| formula | case | theory | remark | result |
|---|---|---|---|---|
| H/Si(110) (H-capped everywhere but the reacting site) | band of the antisymmetric Si-Cl stretch of Cl bonded to Si (one mode per cell) at the reacting site after the step SiHCl3(g) → SiHCl2* + Cl* (at two bonded surface atoms (bare Si and bare Si)), 1.3 nm² cell | r2SCAN+rVV10 | not checked against measurements; this method's intensities are noisy on Si and Ge, and weak ones by twofold or more; the product may have lower forms | IR band intensity per simulation cell (electric field along the surface normal) 0.9 km/mol |
| bare β-Si3N4(0001) | band of the C-H stretch of CH2 bonded to C and N (the highest in wavenumber of 3 such; 2 modes per cell) at the reacting site after the step Hf(NEtMe)4 → Hf(NEtMe)3* + NEtMe*, 1.5 nm² cell | rev-vdW-DF2 | not checked against measurements; the product may have lower forms | IR band intensity per simulation cell (electric field along the surface normal) 0.6 km/mol |
| SiO2(101) (α-cristobalite, 4.9 single silanols/nm²) | band of the torsion of OH bonded to Hf (one mode per cell) at the reacting site before the step Hf-O-H* + ZrCl4 → Hf-O-ZrCl3* + HCl (earlier: HfCl4 binds at O-H and loses Cl as HCl, then H2O replaces the grafted group's Cl with OH, releasing HCl (three times)), 1.6 nm² cell | PBEsol | not checked against measurements; less sure, as it couples to atoms that were held; rough, from few k-points | integrated IR absorption intensity per cell, summed over both in-plane polarisations 9.0 km/mol |
| OH-terminated α-Al2O3(0001) with 15.3 bridging OH nm⁻² | band of the antisymmetric deformation of CH3 bonded to O (mixed with the antisymmetric deformation of CH3 bonded to C; 2 modes per cell) at the reacting site after the step O-H* + Hf(MeCp)2Me(OMe) → O-Hf(MeCp)2(OMe)* + CH4, 1.4 nm² cell | PBEsol | not checked against measurements; the product may have lower forms | IR band intensity per simulation cell (electric field along the surface normal) 1.4 km/mol |